Computed values

## YZrGa6 (P4/mmm, no. 123)
r2SCAN results
electrons per atom (filled shells, Y 4d): 2.5
band centre from the Fermi level (filled shells, Y 4d): -2.94 eV
electrons per atom (filled shells, Zr 4d): 3.3
band centre from the Fermi level (filled shells, Zr 4d): -2.73 eV
electrons per atom (filled shells, Ga 4s): 1.1
band centre from the Fermi level (filled shells, Ga 4s): -6.43 eV

## Ba4InReO8 (Cmmm, no. 65)
r2SCAN results
electrons per atom (filled shells, Re 5d): 4.3
band centre from the valence band top (filled shells, Re 5d): -4.70 eV
electrons per atom (filled shells, O 2p): 5.1
band centre from the valence band top (filled shells, O 2p): -3.78 eV

## BaCaZrSnO6 (F-43m)
r2SCAN results
electrons per atom (filled shells, Ba 5p): 5.9
band centre from the valence band top (filled shells, Ba 5p): -10.32 eV
electrons per atom (filled shells, Zr 4d): 1.9
band centre from the valence band top (filled shells, Zr 4d): -2.93 eV
electrons per atom (filled shells, Sn 5s): 0.6
band centre from the valence band top (filled shells, Sn 5s): -6.21 eV

## TlRhMo2O8 (P-3m1, no. 164)
r2SCAN results
electrons per atom (filled shells, Mo 4d): 3.5
band centre from the valence band top (filled shells, Mo 4d): -5.01 eV
electrons per atom (filled shells, O 2p): 4.7
band centre from the valence band top (filled shells, O 2p): -3.57 eV

## Mn4ZnInN2 (P-6m2)
r2SCAN results
electrons per atom (filled shells, Mn 3d): 5.4
band centre from the Fermi level (filled shells, Mn 3d): -3.39 eV
electrons per atom (filled shells, Zn 3d): 10
band centre from the Fermi level (filled shells, Zn 3d): -7.42 eV
electrons per atom (filled shells, In 5s): 1.2
band centre from the Fermi level (filled shells, In 5s): -6.09 eV

## La2Ni15Cu2 (R-3m, no. 166)
r2SCAN results
electrons per atom (filled shells, La 5d): 2.5
band centre from the Fermi level (filled shells, La 5d): -2.92 eV
electrons per atom (filled shells, La 4f): 0.2
band centre from the Fermi level (filled shells, La 4f): -1.89 eV
electrons per atom (filled shells, Ni 3d): 8.8
band centre from the Fermi level (filled shells, Ni 3d): -2.00 eV

## Ce2Cu2Cd (C2/m, no. 12)
r2SCAN results
electrons per atom (filled shells, Cd 4d): 9.9
band centre from the Fermi level (filled shells, Cd 4d): -8.87 eV

## Tl4AcNp3O12 (C2/m)
r2SCAN+U results
electrons per atom (filled shells, Tl 6s): 1.8
band centre from the valence band top (filled shells, Tl 6s): -3.55 eV
electrons per atom (filled shells, Tl 6p): 0.5
band centre from the valence band top (filled shells, Tl 6p): -3.07 eV
electrons per atom (filled shells, Ac 6d): 1.2
band centre from the valence band top (filled shells, Ac 6d): -4.19 eV